DFT results

We ran DFT (r2SCAN) on the 13 O atoms (those within 4 Å of the defect) at an O vacancy (charge 0; the missing O was bonded to 1 In and 2 Ga; nearest metals Ga at 1.3 Å, Ga at 1.7 Å, In at 2.5 Å, Ga at 3.1 Å and Ga at 3.4 Å) in non-crystalline In–Ga–Zn oxide with [In]:[Ga]:[Zn] = 1:4:1 (remark: not checked against measurements; a learned potential made the glass) and found that its mean initial-state O 1s core-level shift (CLS) in binding energy vs. the same atoms without the defect is 0.01 eV.

We ran DFT (r2SCAN) on the 13 O atoms (those within 4 Å of the defect) at interstitial H (charge -1; as H on metal; nearest metals Ga at 1.7 Å, Zn at 1.8 Å, Zn at 2.7 Å, Ga at 3.0 Å and Ga at 3.1 Å) in non-crystalline In–Ga–Zn oxide with [In]:[Ga]:[Zn] = 2:2:1 (remark: not checked against measurements; a learned potential made the glass; usually not the lowest form at this charge; without the cell's charged background, about 0.2 eV higher per unit of positive charge) and found that its mean initial-state O 1s core-level shift (CLS) in binding energy vs. the same atoms without the defect is -0.22 eV.

We ran DFT (r2SCAN) on the 11 non-hydroxyl O atoms (those within 4 Å of the defect) at interstitial H (charge -1; as a hydroxyl; nearest metals In at 2.4 Å, In at 2.5 Å, In at 2.5 Å, In at 2.6 Å and In at 3.1 Å) in non-crystalline In–Ga–Zn oxide with [In]:[Ga]:[Zn] = 10:1:1 (remark: not checked against measurements; a learned potential made the glass; it may ionize in a larger cell; metals trap two of the electrons, and in HSE06 such forms are almost never as stable as charge +1; includes a lasting rearrangement of the glass; without the cell's charged background, about 0.2 eV higher per unit of positive charge) and found that its mean initial-state O 1s core-level shift (CLS) in binding energy vs. the same atoms without the defect is 0.19 eV.

We ran DFT (r2SCAN) on the 12 O atoms (those within 4 Å of the defect) at an O vacancy (charge 0; the missing O was bonded to 2 In and 1 Ga; nearest metals Ga at 1.5 Å, In at 1.8 Å, Zn at 3.2 Å, In at 3.3 Å and Zn at 3.4 Å) in non-crystalline In–Ga–Zn oxide with [In]:[Ga]:[Zn] = 5:1:6 (remark: not checked against measurements; a learned potential made the glass; includes a lasting rearrangement of the glass) and found that its mean initial-state O 1s core-level shift (CLS) in binding energy vs. the same atoms without the defect is -0.35 eV.

We ran PBEsol on r²SCAN geometries on the model's 75 O atoms bonded to three Al in the amorphous Al2O3 in a stack of amorphous Al₂O₃ sandwiched between TiN(001) electrodes with 5.2 additional O atoms/nm² (remark: atoms' shifts narrowly missed their lab check; one small model of the interface; the stack has a lower, rebuilt form; the shift's zero is unsure by a few tenths of an eV) and found that its mean O 1s binding energy shift in the initial-state approximation, relative to the average binding energy in amorphous Al₂O₃ at 3–5.5 Å from the metal is -0.03 eV, its min. initial-state O 1s BE shift vs. the mean BE in a-Al₂O₃, 3–5.5 Å from the metal is -1.21 eV and its upper end of the range of initial-state O 1s XPS shifts relative to the mean line 3 to 5.5 Å away from the metal in amorphous Al₂O₃ is 0.98 eV.

When the 12 O atoms (those within 4 Å of the defect) at an O vacancy (charge 0; the missing O was bonded to 2 In, 1 Ga and 1 Zn; nearest metals Ga at 1.6 Å, In at 1.7 Å, Zn at 2.1 Å, In at 2.5 Å and In at 3.5 Å) in amorphous In-Ga-Zn oxide (In:Ga:Zn = 2:3:1) is calculated with DFT (r2SCAN) (remark: not checked against measurements; a learned potential made the glass), the mean initial-state O 1s core-level shift (CLS) in binding energy vs. the same atoms without the defect is 0.04 eV.

We ran DFT (r2SCAN) on the 12 O atoms (those within 4 Å of the defect) at an O vacancy (charge +2; the missing O was bonded to 4 Zn; nearest metals Zn at 2.1 Å, Zn at 2.4 Å, Zn at 2.5 Å, Zn at 2.9 Å and Ga at 3.0 Å) in gallium zinc oxide (amorphous, 1 Ga per 2 Zn) (remark: not checked against measurements; a learned potential made the glass; includes a lasting rearrangement of the glass; without the cell's charged background, about 0.2 eV higher per unit of positive charge) and found that its mean initial-state O 1s core-level shift (CLS) in binding energy vs. the same atoms without the defect is 0.21 eV.

We ran DFT (r2SCAN) on the 11 O atoms (those within 4 Å of the defect) at interstitial H (charge -1; as H on metal; nearest metals In at 1.8 Å, In at 2.0 Å, In at 2.9 Å, In at 3.0 Å and Ga at 3.0 Å) in non-crystalline In–Ga–Zn oxide with [In]:[Ga]:[Zn] = 4:1:1 (remark: not checked against measurements; a learned potential made the glass; usually not the lowest form at this charge; without the cell's charged background, about 0.2 eV higher per unit of positive charge) and found that its mean initial-state O 1s core-level shift (CLS) in binding energy vs. the same atoms without the defect is -0.15 eV.

We ran DFT (r2SCAN) on the 12 non-hydroxyl O atoms (those within 4 Å of the defect) at interstitial H (charge -1; as a hydroxyl; nearest metals Zn at 2.3 Å, Ga at 2.5 Å, Zn at 2.8 Å, Ga at 2.9 Å and Ga at 3.2 Å) in non-crystalline InGaZnO₄ (remark: not checked against measurements; a learned potential made the glass; it may ionize in a larger cell; metals trap two of the electrons, and in HSE06 such forms are almost never as stable as charge +1; includes a lasting rearrangement of the glass; without the cell's charged background, about 0.2 eV higher per unit of positive charge) and found that its mean initial-state O 1s core-level shift (CLS) in binding energy vs. the same atoms without the defect is -0.05 eV.

When the 12 non-hydroxyl O atoms (those within 4 Å of the defect) at interstitial H (charge +1; as a hydroxyl; nearest metals In at 2.8 Å, Ga at 2.9 Å, In at 2.9 Å, In at 3.1 Å and In at 3.1 Å) in amorphous In-Ga oxide (In:Ga = 3:1) is calculated with DFT (r2SCAN) (remark: not checked against measurements; a learned potential made the glass; includes a lasting rearrangement of the glass; without the cell's charged background, about 0.2 eV higher per unit of positive charge), the mean initial-state O 1s core-level shift (CLS) in binding energy vs. the same atoms without the defect is -0.01 eV.

When the model's 43 O atoms bonded to four Hf in the monoclinic HfO2(001) in a stack of monoclinic HfO₂(001) film with TaN(001) top and bottom electrodes is calculated with PBEsol on r²SCAN geometries (remark: atoms' shifts narrowly missed their lab check; one small model of the interface; the stack has a lower, rebuilt form; the shift's zero is unsure by a few tenths of an eV), the average initial-state O 1s BE shift vs. the mean BE in m-HfO₂(001) at 3–5.5 Å from the metal is 0.27 eV, the lower end of the range of initial-state O 1s binding-energy shifts, relative to the line averaged over the region of monoclinic HfO₂(001) lying 3 to 5.5 Å from the metal is -0.16 eV and the maximum initial-state contribution to the O 1s chemical shift with respect to the average over monoclinic HfO₂(001) sites 3 to 5.5 Å from the metal is 0.60 eV.

When the 13 non-hydroxyl O atoms (those within 4 Å of the defect) at interstitial H (charge +1; as a hydroxyl; nearest metals Ga at 2.3 Å, Ga at 2.5 Å, Zn at 2.7 Å, Ga at 3.3 Å and In at 3.3 Å) in non-crystalline In–Ga–Zn oxide with [In]:[Ga]:[Zn] = 2:1:2 is calculated with DFT (r2SCAN) (remark: not checked against measurements; a learned potential made the glass; includes a lasting rearrangement of the glass; without the cell's charged background, about 0.2 eV higher per unit of positive charge), the mean initial-state O 1s core-level shift (CLS) in binding energy vs. the same atoms without the defect is 0.17 eV.

We ran DFT (r2SCAN) on the 10 O atoms (those within 4 Å of the defect) at an O vacancy (charge 0; the missing O was bonded to 2 In and 2 Zn; nearest metals Zn at 1.7 Å, In at 2.0 Å, In at 2.1 Å, Zn at 2.4 Å and In at 3.2 Å) in non-crystalline In–Ga–Zn oxide with [In]:[Ga]:[Zn] = 1:1:2 (remark: not checked against measurements; a learned potential made the glass) and found that its mean initial-state O 1s core-level shift (CLS) in binding energy vs. the same atoms without the defect is -0.08 eV.

When the 15 non-hydroxyl O atoms (those within 4 Å of the defect) at an O vacancy holding two H (charge +2; as one H on metal and a hydroxyl; the missing O was bonded to 3 In; nearest metals In at 2.0 Å, In at 2.2 Å, In at 2.2 Å, Ga at 3.0 Å and Zn at 3.1 Å) in non-crystalline In–Ga–Zn oxide with [In]:[Ga]:[Zn] = 4:2:3 is calculated with DFT (r2SCAN) (remark: not checked against measurements; a learned potential made the glass; without the cell's charged background, about 0.2 eV higher per unit of positive charge), the mean initial-state O 1s core-level shift (CLS) in binding energy vs. the same atoms without the defect is 0.32 eV.

We ran DFT (r2SCAN) on the 13 non-hydroxyl O atoms (those within 4 Å of the defect) at interstitial H (charge -1; as a hydroxyl; nearest metals Ga at 2.3 Å, Ga at 2.5 Å, In at 2.7 Å, Ga at 2.9 Å and In at 3.1 Å) in amorphous In-Ga oxide (In:Ga = 1:2) (remark: not checked against measurements; a learned potential made the glass; metals trap two of the electrons, and in HSE06 such forms are almost never as stable as charge +1; without the cell's charged background, about 0.2 eV higher per unit of positive charge) and found that its mean initial-state O 1s core-level shift (CLS) in binding energy vs. the same atoms without the defect is -0.03 eV.

We ran PBEsol on HSE06 geometries on the model's 3 O atoms bonded to two Al in the amorphous Al2O3 in a stack of Al2O3 on In-terminated InP(001) (remark: atoms' shifts narrowly missed their lab check; one small model of the interface) and found that its site-averaged O 1s XPS binding energy shift from the mean peak position inside the amorphous Al₂O₃ (initial-state approximation) is -0.79 eV, its minimum O 1s binding-energy shift in the initial-state approximation, referenced to the mean line inside the amorphous Al₂O₃ layer is -0.98 eV and its maximum initial-state O 1s core-level shift relative to the mean line inside the amorphous Al₂O₃ is -0.57 eV.

We ran DFT (r2SCAN) on the 15 O atoms (those within 4 Å of the defect) at an O vacancy holding one H (charge -1; as H on metal; the missing O was bonded to 3 In and 1 Zn; nearest metals In at 1.7 Å, Zn at 2.1 Å, In at 2.5 Å, In at 2.6 Å and In at 3.4 Å) in non-crystalline In–Ga–Zn oxide with [In]:[Ga]:[Zn] = 5:1:3 (remark: not checked against measurements; a learned potential made the glass; it may ionize in a larger cell; metals trap two of the electrons, and in HSE06 such forms are almost never as stable as charge +1; without the cell's charged background, about 0.2 eV higher per unit of positive charge) and found that its mean initial-state O 1s core-level shift (CLS) in binding energy vs. the same atoms without the defect is -0.18 eV.

When the model's 2 O atoms bonded to two Hf and two W in the orthorhombic Hf0.5Zr0.5O2 in a stack of W(001)/o-Hf₀.₅Zr₀.₅O₂/W(001) capacitor with an excess of 6.0 O/nm² is calculated with PBEsol on r²SCAN geometries (remark: atoms' shifts narrowly missed their lab check; one small model of the interface; the stack has a lower, rebuilt form; the shift's zero is unsure by a few tenths of an eV), the mean initial-state O 1s binding-energy shift (relative to the mean line 3 to 5.5 Å from the metal in the orthorhombic Hf0.5Zr0.5O2) is 0.23 eV, the lowest initial-state O 1s binding-energy shift (relative to the mean line 3 to 5.5 Å from the metal in the orthorhombic Hf0.5Zr0.5O2) is 0.21 eV and the highest initial-state O 1s binding-energy shift (relative to the mean line 3 to 5.5 Å from the metal in the orthorhombic Hf0.5Zr0.5O2) is 0.25 eV.

When the model's 2 O atoms bonded to three Hf and one H in the amorphous HfO2 in a stack of amorphous HfO₂ on single-layer WS₂ is calculated with PBEsol on HSE06+D3(BJ) geometries (remark: atoms' shifts narrowly missed their lab check; one small model of the interface), the site-averaged O 1s XPS binding energy shift from the mean peak position inside the amorphous HfO₂ (initial-state approximation) is 0.81 eV, the minimum O 1s binding-energy shift in the initial-state approximation, referenced to the mean line inside the amorphous HfO₂ layer is 0.53 eV and the maximum initial-state O 1s core-level shift relative to the mean line inside the amorphous HfO₂ is 1.09 eV.

We ran DFT (r2SCAN) on the 17 O atoms (those within 4 Å of the defect) at an O vacancy holding two H (charge 0; as two H on metals; the missing O was bonded to 1 Ga and 3 Zn; nearest metals Zn at 2.0 Å, Zn at 2.1 Å, Ga at 2.6 Å, Zn at 2.8 Å and Zn at 3.3 Å) in amorphous In-Ga-Zn oxide (In:Ga:Zn = 1:3:6) (remark: not checked against measurements; a learned potential made the glass) and found that its mean initial-state O 1s core-level shift (CLS) in binding energy vs. the same atoms without the defect is 0.00 eV.

When the 12 non-hydroxyl O atoms (those within 4 Å of the defect) at interstitial H (charge -1; as a hydroxyl; nearest metals Ga at 2.3 Å, In at 2.7 Å, In at 2.7 Å, Zn at 3.1 Å and In at 3.2 Å) in non-crystalline In–Ga–Zn oxide with [In]:[Ga]:[Zn] = 3:1:2 is calculated with DFT (r2SCAN) (remark: not checked against measurements; a learned potential made the glass; metals trap two of the electrons, and in HSE06 such forms are almost never as stable as charge +1; includes a lasting rearrangement of the glass; without the cell's charged background, about 0.2 eV higher per unit of positive charge), the mean initial-state O 1s core-level shift (CLS) in binding energy vs. the same atoms without the defect is -0.03 eV.

When the model's 72 O atoms bonded to three Al in the amorphous Al2O3 in a stack of As-terminated GaAs(001)/Al₂O₃ heterostructure is calculated with PBEsol on HSE06 geometries (remark: atoms' shifts narrowly missed their lab check; one small model of the interface), the site-averaged O 1s XPS binding energy shift from the mean peak position inside the amorphous Al₂O₃ (initial-state approximation) is 0.09 eV, the minimum O 1s binding-energy shift in the initial-state approximation, referenced to the mean line inside the amorphous Al₂O₃ layer is -1.17 eV and the maximum initial-state O 1s core-level shift relative to the mean line inside the amorphous Al₂O₃ is 1.03 eV.

When the 15 O atoms (those within 4 Å of the defect) at an O vacancy holding two H (charge 0; as two H on metals; the missing O was bonded to 3 Ga; nearest metals Ga at 1.9 Å, Ga at 2.0 Å, Ga at 2.4 Å, Ga at 3.3 Å and Ga at 3.4 Å) in gallium zinc oxide (amorphous, 2 Ga per 1 Zn) is calculated with DFT (r2SCAN) (remark: not checked against measurements; a learned potential made the glass), the mean initial-state O 1s core-level shift (CLS) in binding energy vs. the same atoms without the defect is -0.04 eV.

We ran DFT (r2SCAN) on the 12 non-hydroxyl O atoms (those within 4 Å of the defect) at interstitial H (charge +1; as a hydroxyl; nearest metals In at 2.6 Å, Ga at 2.6 Å, In at 2.6 Å, Ga at 2.6 Å and In at 2.9 Å) in non-crystalline In–Ga–Zn oxide with [In]:[Ga]:[Zn] = 2:1:1 (remark: not checked against measurements; a learned potential made the glass; includes a lasting rearrangement of the glass; without the cell's charged background, about 0.2 eV higher per unit of positive charge) and found that its mean initial-state O 1s core-level shift (CLS) in binding energy vs. the same atoms without the defect is -0.03 eV.

When the 11 O atoms (those within 4 Å of the defect) at an O vacancy (charge 0; the missing O was bonded to 2 In and 1 Zn; nearest metals Zn at 1.7 Å, In at 1.7 Å, In at 2.1 Å, In at 3.2 Å and In at 3.4 Å) in indium zinc oxide (amorphous, 1 In per 1 Zn) is calculated with DFT (r2SCAN) (remark: not checked against measurements; a learned potential made the glass), the mean initial-state O 1s core-level shift (CLS) in binding energy vs. the same atoms without the defect is 0.10 eV.

When the 11 non-hydroxyl O atoms (those within 4 Å of the defect) at interstitial H (charge +1; as a hydroxyl; nearest metals Zn at 2.3 Å, Zn at 2.3 Å, Zn at 2.5 Å, Zn at 2.5 Å and In at 2.6 Å) in indium zinc oxide (amorphous, 1 In per 3 Zn) is calculated with DFT (r2SCAN) (remark: not checked against measurements; a learned potential made the glass; without the cell's charged background, about 0.2 eV higher per unit of positive charge), the mean initial-state O 1s core-level shift (CLS) in binding energy vs. the same atoms without the defect is 0.11 eV.

When the 12 non-hydroxyl O atoms (those within 4 Å of the defect) at interstitial H (charge +1; as a hydroxyl; nearest metals Zn at 2.4 Å, In at 2.6 Å, Ga at 2.7 Å, In at 3.1 Å and In at 3.1 Å) in non-crystalline In–Ga–Zn oxide with [In]:[Ga]:[Zn] = 3:1:1 is calculated with DFT (r2SCAN) (remark: not checked against measurements; a learned potential made the glass; without the cell's charged background, about 0.2 eV higher per unit of positive charge), the mean initial-state O 1s core-level shift (CLS) in binding energy vs. the same atoms without the defect is 0.12 eV.

We ran DFT (r2SCAN) on the 11 non-hydroxyl O atoms (those within 4 Å of the defect) at interstitial H (charge -1; as a hydroxyl; nearest metals In at 2.6 Å, In at 2.6 Å, In at 2.8 Å, In at 2.9 Å and In at 3.0 Å) in non-crystalline In₂O₃ (remark: not checked against measurements; a learned potential made the glass; it may ionize in a larger cell; metals trap two of the electrons, and in HSE06 such forms are almost never as stable as charge +1; includes a lasting rearrangement of the glass; without the cell's charged background, about 0.2 eV higher per unit of positive charge) and found that its mean initial-state O 1s core-level shift (CLS) in binding energy vs. the same atoms without the defect is 0.07 eV.

When the model's 10 O atoms bonded to two Ga and one Zn in the amorphous InGa3Zn2O8 in a stack of amorphous HfO₂ on an amorphous InGa₃Zn₂O₈ substrate is calculated with PBEsol on HSE06 geometries (remark: atoms' shifts narrowly missed their lab check; one small model of the interface), the site-averaged O 1s XPS binding energy shift from the mean peak position inside the amorphous InGa₃Zn₂O₈ (initial-state approximation) is -0.14 eV, the minimum O 1s binding-energy shift in the initial-state approximation, referenced to the mean line inside the amorphous InGa₃Zn₂O₈ layer is -0.68 eV and the maximum initial-state O 1s core-level shift relative to the mean line inside the amorphous InGa₃Zn₂O₈ is 0.57 eV.

We ran PBEsol on HSE06 geometries on the model's 8 O atoms bonded to two Al in the amorphous Al2O3 in a stack of In-terminated InAs(001)/Al₂O₃ heterostructure (remark: atoms' shifts narrowly missed their lab check; one small model of the interface) and found that its site-averaged O 1s XPS binding energy shift from the mean peak position inside the amorphous Al₂O₃ (initial-state approximation) is -0.87 eV, its minimum O 1s binding-energy shift in the initial-state approximation, referenced to the mean line inside the amorphous Al₂O₃ layer is -1.07 eV and its maximum initial-state O 1s core-level shift relative to the mean line inside the amorphous Al₂O₃ is -0.62 eV.

When the 12 non-hydroxyl O atoms (those within 4 Å of the defect) at interstitial H (charge -1; as a hydroxyl; nearest metals Zn at 2.3 Å, Zn at 2.3 Å, In at 2.5 Å, Zn at 2.6 Å and Zn at 2.6 Å) in indium zinc oxide (amorphous, 1 In per 5 Zn) is calculated with DFT (r2SCAN) (remark: not checked against measurements; a learned potential made the glass; it may ionize in a larger cell; metals trap two of the electrons, and in HSE06 such forms are almost never as stable as charge +1; includes a lasting rearrangement of the glass; without the cell's charged background, about 0.2 eV higher per unit of positive charge), the mean initial-state O 1s core-level shift (CLS) in binding energy vs. the same atoms without the defect is -0.04 eV.

We ran PBEsol on HSE06 geometries on the model's 63 O atoms bonded to three Al in the amorphous Al2O3 in a stack of Al₂O₃/Si(001) interface (remark: atoms' shifts narrowly missed their lab check; one small model of the interface) and found that its site-averaged O 1s XPS binding energy shift from the mean peak position inside the amorphous Al₂O₃ (initial-state approximation) is -0.01 eV, its minimum O 1s binding-energy shift in the initial-state approximation, referenced to the mean line inside the amorphous Al₂O₃ layer is -1.02 eV and its maximum initial-state O 1s core-level shift relative to the mean line inside the amorphous Al₂O₃ is 0.88 eV.